Computed values

HISS gives ordered Hf₀.₅Ti₀.₅Nb₂ in C2/m (periodic 2/2 multilayer) a computed band gap of 0.00 eV.
MVS gives CoNiSi2 in Pmm2 (1 + 1 superlattice) a density of states within about 0.4 eV of the Fermi level of 0.339 states/eV per atom, a spin polarisation near the Fermi level of -36.05 % and a largest spin moment on one atom of 0.569 μB.
DFT (r2SCAN) predicts that C₂Mo₂NbTa in P3m1 has a formation energy of -0.42 eV per atom.
MS-B86bl gives BaGeSi in P2/m (periodic 1/1 multilayer) a reflectance at 589 nm of 45.86 %, a refractive index at 589 nm of 3.743, an extinction coefficient at 589 nm of 2.271, a refractive index at 193 nm of 0.768 and an extinction coefficient at 193 nm of 2.150.
PET-OMAD-S+D3(BJ) (machine-learned potential) gives GeLi₄SiTe₆ in Pmm2 (periodic 1/1 multilayer) a volume of 27.4 Å³ per atom.
PET-MAD-S 1.6 (machine-learned potential) predicts that AuLiPd in P4̄m2 (periodic 2/2 multilayer) has a shear modulus (Hill average) of 38.66 GPa, a Young's modulus (Hill average) of 101.5 GPa, a Poisson's ratio (Hill average) of 0.313, a longitudinal speed of sound in a polycrystal of 3.850 km/s, a transverse speed of sound in a polycrystal of 2.008 km/s and an elastic Debye temperature of 255.6 K.
PET-OMat-S (machine-learned potential) predicts that AlNi₂YZr in Imm2 has a volume of 17.4 Å³ per atom.
DFT-LDA predicts that AgHf₂MgPd₂Zr₂ in P4mm (periodic 1/1 multilayer) (remark: doubtful: it includes the strain energy of another functional's geometry) has a formation energy of -0.40 eV per atom.
DFT (r2SCAN) predicts that RuSn₂ in I4/mcm has a density of states within about 0.4 eV of the Fermi level of 0.628 states/eV per atom.
DFT (r2SCAN) predicts that BCuHg₂S₄ in I4̄ has a volume of 19.3 Å³ per atom.
DFT (r2SCAN) predicts that CGa₂NY₆ in P4/mmm (periodic 1/1 multilayer) has a volume of 22.1 Å³ per atom.
vdW-DF gives AsHfPRh₂ in P3m1 (periodic 1/1 multilayer) a density of states within about 0.4 eV of the Fermi level of 0.524 states/eV per atom.